{"compound": "H/Ge(111)", "system": "band of the Ge-H stretch of GeH bonded to three Ge (one mode per cell) at the reacting site before the step AsH3(g) + H* → AsH2* + H2(g) (at a surface Ge atom), 1.2 nm² surface cell", "method": "GGA-PBEsol", "mean length of the stretching bonds [Å]": 1.553}
{"compound": "β-phase Si₃N₄ (0001) surface with areal densities of 6.0 NH₂/nm² and 6.0 NH/nm²", "system": "band of the antisymmetric Mo-F stretch of F bonded to Mo (mixed with the wag of NH2 bonded to Si; motion of the slab's own bonds; 5 modes per cell) at the reacting site before the step N-MoF5* + N2H4 → N-MoF4(NHNH2)* + HF (earlier: MoF6 binds at N-H and loses F as HF; one surface proton had also moved), 1.5 nm² surface cell", "method": "GGA-PBEsol", "mean length of the stretching bonds [Å]": 1.898}
{"compound": "dimerized Si(100)-(2×1) slab with one Si–OH and one Si–H bond per dimer (all Si–OH on the same side of the row)", "system": "band of the Mo-Cl stretch of Cl bonded to Mo (mixed with the skeletal bend at Mo bonded to Cl and three O; one mode per cell) at the reacting site after the step O-H* + MoO2Cl2 → O-MoO2Cl* + HCl, 1.2 nm² surface cell", "method": "GGA-PBEsol", "remark": "the product may have lower forms", "mean length of the stretching bonds [Å]": 2.283}
{"compound": "SiO₂ (amorphous, dried, strained and exposed Si sites, 1.4 free OH/nm²)", "system": "band of the O-H stretch of OH bonded to Si (2 modes per cell), 1.5 nm² surface cell", "method": "rev-vdW-DF2", "remark": "one small patch, and a learned potential made the glass", "mean length of the stretching bonds [Å]": 0.970}
{"compound": "AlN(101̄0) fully covered with Al–NH₂ and N–H groups (one adsorbate per top-layer Al or N)", "system": "band of the symmetric N-H stretch of weakly hydrogen-bonded NH2 bonded to Al (2 modes per cell) at the reacting site before the step N-H* + SiMe3(NMe2) → N-SiMe3* + HNMe2, 0.9 nm² surface cell", "method": "GGA-PBEsol", "mean length of the stretching bonds [Å]": 1.029}
{"compound": "hydroxylated monoclinic HfO₂(1̄11) slab carrying 2.3 bridging and 2.3 terminal OH groups per square nanometer", "system": "band of the Si-O stretch of O bonded to two Hf and Si (mixed with the skeletal bend at Si bonded to three C and O; one mode per cell) at the reacting site after the step O-H* + SiMe3(NMe2) → O-SiMe3* + HNMe2, 1.3 nm² surface cell", "method": "GGA-PBEsol", "remark": "the product may have lower forms", "mean length of the stretching bonds [Å]": 1.674}
{"compound": "amorphous Al₂O₃ with 7.2 OH/nm²", "system": "band of the O-H stretch of OH bonded to Al (3 modes per cell), 1.1 nm² surface cell", "method": "rev-vdW-DF2", "remark": "one small patch, and a learned potential made the glass", "mean length of the stretching bonds [Å]": 0.968}